compound & system & theory & result \\
\hline
Si & interstitial nitrogen next to a substitutional antimony impurity, Cs-symmetric defect, net charge +1 & PBEsol at r²SCAN's lattice & mean distance from N to 3 Si neighbours (for the defect's N, 64-site cell, one k-point) 1.747 Å \\
4H-SiC & nitrogen substitutional on carbon next to a magnesium substitutional on silicon, polytype 4H, total charge Q = -1, local symmetry Cs & HSE06 at r²SCAN's lattice & mean distance from N to 3 Si neighbours (for the defect's N) 1.818 Å \\